Simulation summary

Mg₃BN₃ [P4/mmm] (-2.4% uniaxial strain along [001]) was studied in PET-OMat-S (machine-learned potential), where its strain energy equals 4.220 meV per atom and its σ (uniaxial, tension positive) equals -5.169 GPa.

Within DFT-PBEsol, B₃P₂Sb [P3m1] (+0.75% biaxial strain in the (0001) plane) is found to have a strain energy of 1.648 meV per atom and a mean in-plane stress (negative in compression) of 2.597 GPa.

Mg2Si [Fm-3m] (-1% biaxial strain in the (111) plane) was studied in SevenNet-0+D3(BJ) (machine-learned potential), where its strain energy equals 1.392 meV per atom and its mean in-plane stress (negative in compression) equals -1.097 GPa.

Within AM05, rocksalt SrSe (-3.6% biaxial strain in the (001) plane, other dimensions held) is found to have a strain energy of 31.71 meV per atom and a mean in-plane stress (negative in compression) of -5.264 GPa.

Al₂PSb [P3m1] (+3% biaxial strain in the (0001) plane, other dimensions held) was studied in DFT-r2SCAN, where its strain energy equals 21.80 meV per atom and its mean in-plane stress (negative in compression) equals 4.413 GPa.

Within rVV10, Sn3SSe5 [R3] (+1.2% shear strain between [1-100] and [11-20]) is found to have a strain energy of 0.394 meV per atom and a shear stress τ of 0.398 GPa.

Within PET-OMat-S (machine-learned potential), cubic KTaO₃ (+3.6% shear strain between [001] and [110]) is found to have a strain energy of 5.196 meV per atom and a shear stress τ of 3.530 GPa.

α-Bi₂SeO₅ (-0.8% biaxial strain in the (100) plane) was studied in r2SCAN+D3(BJ), where its strain energy equals 0.670 meV per atom and its mean in-plane stress (negative in compression) equals -0.874 GPa.

Within DFT-r2SCAN, In3AlO6 [P-6m2] (-0.8% uniaxial strain along [11-20]) is found to have a strain energy of 0.408 meV per atom and a σ (uniaxial, tension positive) of -1.253 GPa.

MgZnO₂ [Pmmn] (+2% biaxial strain in the (100) plane) was studied in optB88-vdW, where its strain energy equals 8.449 meV per atom and its mean in-plane stress (negative in compression) equals 6.630 GPa.

Within DFT-PBEsol, CaZn₇O₈ [P3m1] (+1.5% biaxial strain in the (10-10) plane) is found to have a strain energy of 2.696 meV per atom and a mean in-plane stress (negative in compression) of 2.360 GPa.

Within MEAM (force field), Si₇C [Pmm2] (-0.8% uniaxial strain along [100]) is found to have a strain energy of 0.577 meV per atom and a σ (uniaxial, tension positive) of -1.308 GPa.